CuAl2 (copper dialuminide) (I4/mcm, No. 140), unsupported 0.8-nm-thick nanosheet with (100) faces, made, 8 atomic planes, both surfaces truncated at the Al plane 1.09 Å above the next Al plane, ordered array of 3.5 N adatoms per nm² on the upper surface, current in the [001] direction at 300 K by r²SCAN (remark: not checked against measurements; partly reconstructed from the ideal cut) -> ballistic conductance per unit width 5.41 G₀/nm, area-specific ballistic conductance G_bal/A 0.524 ×10¹⁵ S/m², ratio of ballistic conductance per cross-sectional area to that of the bulk 0.470, conductivity normalised by its bulk value at the same constant τ 0.229, ballistic conductance ratio G/G_clean (same crystallographic direction) 0.661
ZrN (zirconium nitride) (Fm-3m, No. 225), unsupported 3.04-nm-thick nanosheet with (111) faces, made, 23 atomic layers thick, Zr-terminated top and bottom, current in the [1-21] direction at 300 K by RPBE on rescaled r²SCAN geometries (remark: not checked against measurements; functionals differ widely on its moments; another spin state competes) -> ballistic conductance per unit width 23.8 G₀/nm, area-specific ballistic conductance G_bal/A 0.602 ×10¹⁵ S/m², ratio of ballistic conductance per cross-sectional area to that of the bulk 0.538, conductivity normalised by its bulk value at the same constant τ 0.327, relative contribution of the higher-conductance spin channel to the ballistic conductance 50 %
OsSi (osmium monosilicide) (Pm-3m, No. 221), unsupported 1.87-nm-thick nanosheet with (110) faces, made, 9-layer slab at 300 K, current in the [1-10] direction by r²SCAN (remark: not checked against measurements) -> ballistic conductance per unit width at E − EF = -0.2 eV 14.8 G₀/nm, ballistic conductance per unit width at E − EF = -0.1 eV 12.9 G₀/nm, ballistic conductance per unit width at E − EF = +0.1 eV 9.68 G₀/nm, ballistic conductance per unit width at E − EF = +0.2 eV 9.40 G₀/nm
NbAs (niobium arsenide) (I41md, No. 109), unsupported 0.68-nm-thick nanosheet with (112) faces, made, asymmetric slab of 6 atomic layers, ordered F adlayer of 3.2 atoms/nm² on the Nb-terminated top surface, T = 300 K, transport along [1-10] by r²SCAN (remark: not checked against measurements; magnetic here, unlike the bulk, perhaps spuriously; functionals differ widely on its moments; very sensitive to the Fermi level) -> ballistic conductance per unit width 0.770 G₀/nm, area-specific ballistic conductance G_bal/A 0.0879 ×10¹⁵ S/m², ratio of ballistic conductance per cross-sectional area to that of the bulk 1.56, conductivity normalised by its bulk value at the same constant τ 0.729, majority-spin ballistic conductance fraction G_maj/(G_maj + G_min) 78 %
PtSi (platinum silicide) (Pnma, No. 62), unsupported 1.45-nm-thick nanosheet with (010) faces, made, 8-layer slab at 300 K, current in the [001] direction by RPBE on rescaled r²SCAN geometries (remark: not checked against measurements) -> ballistic conductance per unit width 6.35 G₀/nm, area-specific ballistic conductance G_bal/A 0.337 ×10¹⁵ S/m², ratio of ballistic conductance per cross-sectional area to that of the bulk 0.877, conductivity normalised by its bulk value at the same constant τ 0.517
Cu (copper) (Fm-3m, No. 225), unsupported 1.14-nm-thick nanosheet with (110) faces, made, 9 atomic planes, ordered array of 5.5 O adatoms per nm² on the upper surface, at 300 K, current flow in the [001] direction by r²SCAN (remark: not checked against measurements) -> ballistic conductance per unit width 9.12 G₀/nm, area-specific ballistic conductance G_bal/A 0.621 ×10¹⁵ S/m², ratio of ballistic conductance per cross-sectional area to that of the bulk 0.561, conductivity normalised by its bulk value at the same constant τ 0.323, ballistic conductance ratio G/G_clean (same crystallographic direction) 0.645
HfN (hafnium nitride) (Fm-3m, No. 225), unsupported 0.23-nm-thick nanosheet with (100) faces, made, 1 atom thick, at 300 K, current in the [011] direction by r²SCAN (remark: not checked against measurements; magnetic here, unlike the bulk, perhaps spuriously; functionals differ widely on its moments; another spin state competes) -> ballistic conductance per unit width 1.80 G₀/nm, area-specific ballistic conductance G_bal/A 0.619 ×10¹⁵ S/m², ratio of ballistic conductance per cross-sectional area to that of the bulk 0.536, conductivity normalised by its bulk value at the same constant τ 0.344, majority-spin ballistic conductance fraction G_maj/(G_maj + G_min) 71 %
PtAl2 (Fm-3m), free-standing 0.21 nm thick (110) film, 1 atomic layer, 300 K, current along [001] by PBEsol + non-self-consistent spin-orbit coupling on rescaled r²SCAN geometries (remark: not checked against measurements) -> ballistic conductance per unit width at E − EF = -0.2 eV 2.03 G₀/nm, ballistic conductance per unit width at E − EF = -0.1 eV 2.34 G₀/nm, ballistic conductance per unit width at E − EF = +0.1 eV 2.86 G₀/nm, ballistic conductance per unit width at E − EF = +0.2 eV 3.01 G₀/nm
TaC (tantalum carbide) (Fm-3m, No. 225), unsupported 1.34-nm-thick nanosheet with (100) faces, made, 6-layer slab at 300 K, current in the [001] direction by r²SCAN (remark: not checked against measurements) -> ballistic conductance per unit width 14.9 G₀/nm, area-specific ballistic conductance G_bal/A 0.864 ×10¹⁵ S/m², ratio of ballistic conductance per cross-sectional area to that of the bulk 0.918, conductivity normalised by its bulk value at the same constant τ 0.837
Ag (Fm-3m), free-standing 0.71 nm thick (111) film, 3 atomic layers, with 6.9 Cl atoms/nm² adsorbed in an ordered layer on the top face, 300 K, current along [1-21] by RPBE on rescaled r²SCAN geometries (remark: not checked against measurements; the adsorbed atoms are so close that they probably repel and overlap) -> ballistic conductance per unit width 7.22 G₀/nm, area-specific ballistic conductance G_bal/A 0.768 ×10¹⁵ S/m², ratio of ballistic conductance per cross-sectional area to that of the bulk 0.926, conductivity normalised by its bulk value at the same constant τ 0.620, ballistic conductance ratio G/G_clean (same crystallographic direction) 0.884
WSi2 (tungsten disilicide) (I4/mmm, No. 139), unsupported 1.14-nm-thick nanosheet with (110) faces, made, 5 atomic planes, ordered array of 5.6 N adatoms per nm² on the upper surface, at 300 K, current flow in the [1-10] direction by r²SCAN (remark: not checked against measurements) -> ballistic conductance per unit width 6.38 G₀/nm, area-specific ballistic conductance G_bal/A 0.435 ×10¹⁵ S/m², ratio of ballistic conductance per cross-sectional area to that of the bulk 3.32, conductivity normalised by its bulk value at the same constant τ 1.27, ballistic conductance ratio G/G_clean (same crystallographic direction) 1.04
Al3Ni2 (P-3m1, No. 164), unsupported 1-nm-thick nanosheet with (11-20) faces, made, 5-layer slab at 300 K, current in the [0001] direction by RPBE on rescaled r²SCAN geometries (remark: not checked against measurements) -> ballistic conductance per unit width at E − EF = -0.2 eV 8.46 G₀/nm, ballistic conductance per unit width at E − EF = -0.1 eV 7.85 G₀/nm, ballistic conductance per unit width at E − EF = +0.1 eV 6.17 G₀/nm, ballistic conductance per unit width at E − EF = +0.2 eV 6.48 G₀/nm
TaN (tantalum nitride) (Fm-3m, No. 225), unsupported 1.87-nm-thick nanosheet with (110) faces, made, 12-layer slab at 300 K, current in the [001] direction by PBEsol on rescaled r²SCAN geometries (remark: not checked against measurements) -> ballistic conductance per unit width at E − EF = -0.2 eV 17.1 G₀/nm, ballistic conductance per unit width at E − EF = -0.1 eV 15.9 G₀/nm, ballistic conductance per unit width at E − EF = +0.1 eV 15.2 G₀/nm, ballistic conductance per unit width at E − EF = +0.2 eV 14.3 G₀/nm
NbSi2 (niobium disilicide) (P6222, No. 180), unsupported 2.2-nm-thick nanosheet with (0001) faces, made, 10-layer slab at 300 K, current in the [11-20] direction by RPBE on rescaled r²SCAN geometries (remark: not checked against measurements) -> ballistic conductance per unit width 10.3 G₀/nm, area-specific ballistic conductance G_bal/A 0.362 ×10¹⁵ S/m², ratio of ballistic conductance per cross-sectional area to that of the bulk 1.02, conductivity normalised by its bulk value at the same constant τ 0.690
ZrSi2 (zirconium disilicide) (Cmcm, No. 63), unsupported 2.48-nm-thick nanosheet with (010) faces, made, 16-atomic-layer slab, both surfaces Si-terminated, unrelaxed spacing of 2.14 Å to the subsurface Zr layer, T = 300 K, transport along [100] by RPBE on rescaled r²SCAN geometries (remark: not checked against measurements) -> ballistic conductance per unit width 12.9 G₀/nm, area-specific ballistic conductance G_bal/A 0.402 ×10¹⁵ S/m², ratio of ballistic conductance per cross-sectional area to that of the bulk 1.18, conductivity normalised by its bulk value at the same constant τ 0.981
TaAs (tantalum arsenide) (I41md, No. 109), unsupported 1.17-nm-thick nanosheet with (001) faces, made, 8-atomic-layer asymmetric slab, ordered H adsorption on the Ta-terminated top side at 8.4 × 10¹⁴ atoms/cm², 300 K, conduction along the low-conductance in-plane <100> axis by r²SCAN (remark: not checked against measurements) -> ballistic conductance per unit width 4.26 G₀/nm, area-specific ballistic conductance G_bal/A 0.281 ×10¹⁵ S/m², ratio of ballistic conductance per cross-sectional area to that of the bulk 6.89, conductivity normalised by its bulk value at the same constant τ 3.72
Ta2Si (ditantalum silicide) (I4/mcm, No. 140), unsupported 0.78-nm-thick nanosheet with (101) faces, made, 12-atomic-layer slab, both surfaces Ta-terminated, unrelaxed spacing of 0.34 Å to the subsurface Si layer, T = 300 K, transport along [010] by RPBE on rescaled r²SCAN geometries (remark: not checked against measurements) -> ballistic conductance per unit width 3.86 G₀/nm, area-specific ballistic conductance G_bal/A 0.379 ×10¹⁵ S/m², ratio of ballistic conductance per cross-sectional area to that of the bulk 0.944, conductivity normalised by its bulk value at the same constant τ 0.556
NbP (niobium phosphide) (I41md, No. 109), unsupported 0.66-nm-thick nanosheet with (112) faces, made, asymmetric slab of 6 atomic layers, ordered H adlayer of 3.4 atoms/nm² on the Nb-terminated top surface, T = 300 K, transport along [11-1] by r²SCAN (remark: not checked against measurements; very sensitive to the Fermi level) -> ballistic conductance per unit width at E − EF = -0.2 eV 1.89 G₀/nm, ballistic conductance per unit width at E − EF = -0.1 eV 2.21 G₀/nm, ballistic conductance per unit width at E − EF = +0.1 eV 2.49 G₀/nm, ballistic conductance per unit width at E − EF = +0.2 eV 2.44 G₀/nm
Os (P63/mmc), free-standing 0.65 nm thick (0001) film, 3 atomic layers, with 7.7 H atoms/nm² adsorbed in an ordered layer on the top face, 300 K, current along [11-20] by r²SCAN (remark: not checked against measurements) -> ballistic conductance per unit width 10.1 G₀/nm, area-specific ballistic conductance G_bal/A 1.21 ×10¹⁵ S/m², ratio of ballistic conductance per cross-sectional area to that of the bulk 1.03, conductivity normalised by its bulk value at the same constant τ 0.763, ballistic conductance ratio G/G_clean (same crystallographic direction) 0.818
AlOs (Pm-3m, No. 221), unsupported 1.05-nm-thick nanosheet with (100) faces, made, 7 atomic layers thick, Al-terminated top and bottom, current in the [011] direction at 300 K by RPBE on rescaled r²SCAN geometries (remark: not checked against measurements) -> ballistic conductance per unit width at E − EF = -0.2 eV 12.9 G₀/nm, ballistic conductance per unit width at E − EF = -0.1 eV 12.9 G₀/nm, ballistic conductance per unit width at E − EF = +0.1 eV 10.1 G₀/nm, ballistic conductance per unit width at E − EF = +0.2 eV 7.71 G₀/nm
Ti (titanium) (P63/mmc, No. 194), unsupported 3.94-nm-thick nanosheet with (0001) faces, made, 17-layer slab at 300 K, current in the [1-100] direction by PBEsol on rescaled r²SCAN geometries (remark: not checked against measurements; functionals differ widely on its moments) -> ballistic conductance per unit width 35.2 G₀/nm, area-specific ballistic conductance G_bal/A 0.699 ×10¹⁵ S/m², ratio of ballistic conductance per cross-sectional area to that of the bulk 1.11, conductivity normalised by its bulk value at the same constant τ 0.947, majority-spin ballistic conductance fraction G_maj/(G_maj + G_min) 50 %
Al3Pd2 (P-3m1, No. 164), unsupported 0.52-nm-thick nanosheet with (0001) faces, made, 5-atomic-layer slab, both surfaces Al-terminated, unrelaxed spacing of 1.02 Å to the subsurface Pd layer, T = 300 K, transport along [1-100] by PBEsol + non-self-consistent spin-orbit coupling on rescaled r²SCAN geometries (remark: not checked against measurements) -> ballistic conductance per unit width at E − EF = -0.2 eV 5.62 G₀/nm, ballistic conductance per unit width at E − EF = -0.1 eV 5.29 G₀/nm, ballistic conductance per unit width at E − EF = +0.1 eV 4.03 G₀/nm, ballistic conductance per unit width at E − EF = +0.2 eV 3.59 G₀/nm
Al3Zr (zirconium trialuminide) (I4/mmm, No. 139), unsupported 2-nm-thick nanosheet with (101) faces, made, D023, 41 atomic planes, Al on top and bottom, termination cut 0.49 Å over the next Al layer, 300 K, j ∥ [1-1-1] by r²SCAN (remark: not checked against measurements) -> ballistic conductance per unit width 5.76 G₀/nm, area-specific ballistic conductance G_bal/A 0.223 ×10¹⁵ S/m², ratio of ballistic conductance per cross-sectional area to that of the bulk 0.714, conductivity normalised by its bulk value at the same constant τ 0.302
Al3Ir (P63/mmc, No. 194), unsupported 1.16-nm-thick nanosheet with (0001) faces, made, atomic layers: 9, termination: Al on Al/Ir (both surfaces), as-cut outer layer spacing: 1.32 Å, temperature: 300 K, current direction: [1-100] by RPBE on rescaled r²SCAN geometries (remark: not checked against measurements) -> ballistic conductance per unit width at E − EF = -0.2 eV 7.03 G₀/nm, ballistic conductance per unit width at E − EF = -0.1 eV 6.66 G₀/nm, ballistic conductance per unit width at E − EF = +0.1 eV 5.48 G₀/nm, ballistic conductance per unit width at E − EF = +0.2 eV 5.17 G₀/nm
TiSi2 (titanium disilicide) (Cmcm, No. 63), unsupported 2.93-nm-thick nanosheet with (010) faces, made, 21-atomic-layer slab, both surfaces Si-terminated, unrelaxed spacing of 1.99 Å to the subsurface Ti layer, T = 300 K, transport along [001] by RPBE on rescaled r²SCAN geometries (remark: not checked against measurements) -> ballistic conductance per unit width at E − EF = -0.2 eV 16.8 G₀/nm, ballistic conductance per unit width at E − EF = -0.1 eV 16.6 G₀/nm, ballistic conductance per unit width at E − EF = +0.1 eV 15.4 G₀/nm, ballistic conductance per unit width at E − EF = +0.2 eV 15.9 G₀/nm
Pt2Si (I4/mmm), free-standing 0.2 nm thick (112) film, 1 atomic layer, 300 K, current along [11-1] by RPBE on rescaled r²SCAN geometries (remark: not checked against measurements) -> ballistic conductance per unit width at E − EF = -0.2 eV 2.57 G₀/nm, ballistic conductance per unit width at E − EF = -0.1 eV 2.55 G₀/nm, ballistic conductance per unit width at E − EF = +0.1 eV 2.94 G₀/nm, ballistic conductance per unit width at E − EF = +0.2 eV 3.12 G₀/nm
TaSi2 (tantalum disilicide) (P6222, No. 180), unsupported 0.37-nm-thick nanosheet with (10-10) faces, made, 5-layer slab, Si-terminated on both sides, outermost Si–Si interlayer spacing 0.66 Å before relaxation, transport along [1-210] at 300 K by r²SCAN (remark: not checked against measurements) -> ballistic conductance per unit width 2.68 G₀/nm, area-specific ballistic conductance G_bal/A 0.565 ×10¹⁵ S/m², ratio of ballistic conductance per cross-sectional area to that of the bulk 1.51, conductivity normalised by its bulk value at the same constant τ 1.59
AlMo3 (Pm-3n, No. 223), unsupported 1.18-nm-thick nanosheet with (100) faces, made, 9 atomic planes, Al/Mo termination top and bottom, 300 K, I ∥ less conductive in-plane <100> axis by PBEsol + non-self-consistent spin-orbit coupling on rescaled r²SCAN geometries (remark: not checked against measurements) -> ballistic conductance per unit width at E − EF = -0.2 eV 8.47 G₀/nm, ballistic conductance per unit width at E − EF = -0.1 eV 8.60 G₀/nm, ballistic conductance per unit width at E − EF = +0.1 eV 8.19 G₀/nm, ballistic conductance per unit width at E − EF = +0.2 eV 8.68 G₀/nm
W2N (ditungsten nitride) (I41/amd, No. 141), unsupported 0.43-nm-thick nanosheet with (100) faces, made, 2-layer slab at 300 K, current in the [010] direction by r²SCAN (remark: not checked against measurements) -> ballistic conductance per unit width 6.21 G₀/nm, area-specific ballistic conductance G_bal/A 1.12 ×10¹⁵ S/m², ratio of ballistic conductance per cross-sectional area to that of the bulk 1.27, conductivity normalised by its bulk value at the same constant τ 1.22
Ru2Si (Pnma), free-standing 0.2 nm thick (010) film, 1 atomic layer, 300 K, current along [001] by r²SCAN (remark: not checked against measurements; magnetic here, unlike the bulk, perhaps spuriously) -> ballistic conductance per unit width at E − EF = -0.2 eV 1.37 G₀/nm, ballistic conductance per unit width at E − EF = -0.1 eV 1.14 G₀/nm, ballistic conductance per unit width at E − EF = +0.1 eV 1.46 G₀/nm, ballistic conductance per unit width at E − EF = +0.2 eV 2.08 G₀/nm
TiAl (titanium aluminide) (P4/mmm, No. 123), unsupported 2.95-nm-thick nanosheet with (110) faces, made, hkl of the four-atom cell, 21 atomic planes, Al/Al terminations, at 300 K, transport direction [001] by PBEsol on rescaled r²SCAN geometries (remark: not checked against measurements; functionals differ widely on its moments) -> ballistic conductance per unit width at E − EF = -0.2 eV 25.0 G₀/nm, ballistic conductance per unit width at E − EF = -0.1 eV 24.6 G₀/nm, ballistic conductance per unit width at E − EF = +0.1 eV 25.3 G₀/nm, ballistic conductance per unit width at E − EF = +0.2 eV 25.4 G₀/nm
Ta2N (ditantalum nitride) (P-3m1, No. 164), unsupported 1.47-nm-thick nanosheet with (0001) faces, made, 9-atomic-layer slab, both surfaces Ta-terminated, unrelaxed spacing of 1.26 Å to the subsurface N layer, T = 300 K, transport along [1-100] by RPBE on rescaled r²SCAN geometries (remark: not checked against measurements) -> ballistic conductance per unit width 9.14 G₀/nm, area-specific ballistic conductance G_bal/A 0.478 ×10¹⁵ S/m², ratio of ballistic conductance per cross-sectional area to that of the bulk 0.701, conductivity normalised by its bulk value at the same constant τ 0.522